Computed values

Crystal  Space group  Theory  net spin moment [μ_B/atom]
AlCo2Cu  C2/c  PBEsol  0.52